Computed values

[LAK] monoclinic MoO2 (P21/c): spin moment of Mo = 0.56 μB
[rev-vdW-DF2] Mo5Ge3 (P63/mcm): spin moment of Mo = 0.00 μB
[DFT-r2SCAN] cubic GaMo4S8 (F-43m): spin moment of Mo = 0.17 μB
[optB88-vdW] monoclinic molybdenum(V) fluoride (C2/m): spin moment of Mo = 0.44 μB
[PBE0] orthorhombic molybdenum(III) bromide (Pmmn): spin moment of Mo = 2.07 μB
[MS2] monoclinic dimolybdenum trisulfide (P2_1/m): spin moment of Mo = 0.09 μB
[revPBE] beta-dimolybdenum nitride: spin moment of Mo = 0.00 μB
[BLYP] potassium red bronze (KMo3O9) (remark: it relaxed far from the starting structure): spin moment of Mo = 0.00 μB
[LAK] δ-molybdenum mononitride (P6_3mc): spin moment of Mo = 0.00 μB
[AM05] orthorhombic molybdenum(II) iodide (Cmce) (remark: it relaxed far from the starting structure): spin moment of Mo = 0.00 μB
[HSE06+D3] Ir3Ge7-type trimolybdenum heptaantimonide: spin moment of Mo = 0.00 μB
[PBE0] monoclinic molybdenum oxide dichloride (C2/m): spin moment of Mo = 0.76 μB